Simulation summary

WC predicts that orthorhombic Sr3Sn2GeF18 (Immm) (remark: doubtful: it includes the strain energy of another functional's geometry) has an energy relative to the composition-weighted average of SrSnF6 and SrGeF6 in their Fm-3m forms of 3.041 meV/atom.